Crystal  Space group  Case  Method  Remark  Calculated smallest direct gap [eV]
rhombohedral BSe  No. 166  cell parameters taken from BS  r2SCAN+D3(BJ)  doubtful: a control may not isolate what it is meant to, or may not be quite as described  3.813
monoclinic LaThN2I  No. 11  at 2 GPa  DFT (PBEsol)  -  2.187